First-principles data

Ag₂InGaS₄ (I4̄), chromium at the gallium position (Cr(Ga)), growth conditions most conducive to defect formation; r²SCAN with HSE06 band edges (remark: further charges may be stable); formation energy at the VBM for charge state +1: 0.37 eV; formation energy at the VBM for charge state 0: 1.18 eV; formation energy at the VBM for charge state -1: 2.90 eV; formation energy at the VBM for charge state -2: 5.64 eV
Bi₂Si₂O₇ (C2/m), nitrogen at the oxygen position (N(O)), Wyckoff position 8j (0.25, 0.15, 0.25), chemical potential limit giving the lowest defect formation energy; r²SCAN with HSE06 band edges (remark: further charges may be stable); defect formation energy at mid-gap: 2.32 eV
Rb3VO(CO3)(O2)2 (Cm), (010) surface, ending in Rb over O, from the bulk band edges; HSE06; electron affinity χ: 0.92 eV
Ni3P (Cmcm), (001) surface, ending in Ni over NiP; r2SCAN; E_surf: 2.13 J m⁻²
Ga₃AlN₄ (Cm), magnesium at the gallium position (Mg(Ga)), 2a (0.25, 0, 0.58), allowed μi giving the lowest defect ΔHf; r²SCAN with HSE06 band edges (remark: further charges may be stable); defect formation energy at mid-gap: 0.73 eV
La₃CuGeS₇ (P6₃), zirconium at the lanthanum position (Zr(La)), growth conditions most conducive to defect formation; r²SCAN with HSE06 band edges (remark: further charges may be stable); formation energy at the VBM for charge state +1: -0.36 eV; formation energy at the VBM for charge state 0: 1.63 eV; formation energy at the VBM for charge state -1: 4.08 eV; formation energy at the VBM for charge state -2: 6.65 eV; formation energy at the VBM for charge state -3: 8.82 eV
ZrGeTe₄ (Cmc2₁), arsenic at the tellurium position (As(Te)), position 4a, x/a = 0, y/b = 0.48, z/c = 0.47; HSE06; (0/1−) level relative to the valence band maximum: 0.02 eV; (0/1−) level's depth below the conduction band minimum: 0.72 eV
Ta₅Ge₃ (I4/mcm), Ge_Ta + Ta_Ge antisite pair, charge: 0; r2SCAN; site-exchange energy for two neighboring atoms: 3.35 eV
layered perovskite Ca₃Ti₂O₇, calcium on the titanium site (Ca(Ti)); r²SCAN with HSE06 band edges; (1−/2−) level relative to the valence band maximum: 1.31 eV; (1−/2−) level's depth below the conduction band minimum: 2.75 eV
sapphire (Al₂O₃), carbon-silicon pair (C(O)–Si(Al)); r2SCAN; metastable (4+/3+) level relative to the valence band maximum: 0.60 eV; metastable (1−/2−) level relative to the valence band maximum: 7.07 eV; metastable (2−/3−) level relative to the valence band maximum: 6.55 eV
calcite-type MgCO₃, lithium at the magnesium position (Li(Mg)); r²SCAN with HSE06 band edges (remark: further charges may be stable); (0/1−) level relative to the valence band maximum: 1.87 eV; (0/1−) level's depth below the conduction band minimum: 5.29 eV
PtAs₂(111) slab (Pa3̄), terminated by 3 As over As, from the bulk band edges; HSE06; electron affinity χ: 4.66 eV
CaIr₂P₂(0001) slab (P3₂21), terminated by Ir over P, from the bulk band edges; HSE06; ionization potential (IP): 4.68 eV
Na2Al2Si3O10·2H2O (Fdd2), (100) surface, ending in half a plane of O over SiOH, half a plane of O and O; r2SCAN; E − E_VBM of occupied surface states: 0.92 eV; bulk CBM minus lowest unoccupied surface-state energy: 0.15 eV; directionally averaged tensile surface stress: 0.3 N/m
Tl₃PS₄(011) slab (Pnma), terminated by S over S; r²SCAN+rVV10; E_surf: 0.34 J m⁻²
Ga₂SeS(0001) slab (P3̄m1), terminated by Se over Ga; r²SCAN+rVV10; E_surf: 0.13 J m⁻²
Ta₉NbO₂₅(211) slab (I4̄), terminated by O over O, TaO₂ and TaO₂ and, on the other side, terminated by O over O, TaO₂ and TaO; r2SCAN; averaged surface energy E_surf: 1.36 J m⁻²; mean tensile surface stress τ (in-plane average): 1.2 N/m
CuInTiS₄(011) slab (Imma), terminated by In over Cu and, on the other side, terminated by Cu over 4 S; r2SCAN; averaged surface energy E_surf: 0.55 J m⁻²; mean tensile surface stress τ (in-plane average): 0.3 N/m
Na₆ZnSn₂(001) slab (C2/m), terminated by Na over Na and Sn; r2SCAN; directionally averaged tensile surface stress: 0.2 N/m
Ti₃SnO₈(001) slab (Immm), terminated by 2 O over Ti₃SnO₄, from the bulk band edges; HSE06; ionization potential (IP): 8.09 eV
YRh₅(101̄1) slab (P6/mmm), terminated by a half-occupied layer of Rh over Rh and Rh; r2SCAN; WF: 4.51 eV
Tm(NO₃)₃(101) slab (P2₁/c), terminated by O (out of NO₃) over O (out of NO), a half-occupied layer of O, N (out of NO), TmO, NO₂ (out of NO₃) and NO₂; r²SCAN+rVV10 (remark: 4f levels left out); E − E_VBM of occupied surface states: 0.82 eV; bulk CBM minus lowest unoccupied surface-state energy: 0.22 eV; directionally averaged tensile surface stress: 0.4 N/m
MgCd₄S₅(112̄0) slab (R3m), terminated by MgCd₄S₅ over MgCd₄S₅, from the bulk band edges; r²SCAN+rVV10; ionization potential (IP): 6.20 eV
SnVO(PO₄) (P1̄), (001) face, terminated by SnO over O; r²SCAN+U; calculated surface electronic gap: 1.12 eV
MnIr6Al5 (Cmmm), (001) surface, ending in half a plane of MnAl2 over 3 Ir; r2SCAN; WF: 4.08 eV
monoclinic ZnAs₂, carbon at the arsenic position (C(As)), 4e (0.07, 0.74, 0.89), under optimal growth conditions for forming this defect; r²SCAN with HSE06 band edges; formation energy at the VBM for charge state 0: 2.57 eV; formation energy at the VBM for charge state -1: 2.64 eV
Sc₂CrF₈(111) slab (C2/m), terminated by F over F and F, from the bulk band edges; r²SCAN+U; ionization potential (IP): 5.07 eV
Y₃GaO₆ (Cmc2₁), neutral gallium vacancy (V(Ga)), at the Ga-rich extreme; r2SCAN; ΔEf: 8.45 eV
YMg₂Pt(010) slab (Cmcm), terminated by Y over 2 Mg; r2SCAN; E_surf: 0.98 J m⁻²
NaBaPdH₃ (P6₃/mmc), sodium vacancy (V(Na)); r²SCAN with HSE06 band edges; zero-phonon transition energy for electron capture by the q = 0 defect: 1.66 eV; Franck-Condon shift dFC for capture of an electron by a center of charge 0: 0.52 eV; mean phonon energy Eph for capture of an electron by the 0 charge state: 65 meV; classical electron capture barrier for charge state 0: 0.63 eV; luminescence peak if a centre of charge 0 captures an electron radiatively: 1.14 eV; luminescence band width at 300 K for capture of an electron by the defect with charge 0: 0.47 eV
α-quartz SiO₂, carbon-fluorine pair (C(Si)–Fᵢ); HSE06 (remark: C_Si–F_i(+1) can rearrange into a lower defect; C_Si–F_i can rearrange into a lower defect; F_i(+1) can rearrange into a lower defect; F_i can rearrange into a lower defect); association energy (> 0 is attractive) for p-type limit, EF = Ev: 1.06 eV
SrMg₂PtAu(001) slab (I4mm), terminated by Sr over Pt and, on the other side, terminated by Au over 2 Mg; r2SCAN; averaged surface energy E_surf: 0.92 J m⁻²; mean tensile surface stress τ (in-plane average): 0.4 N/m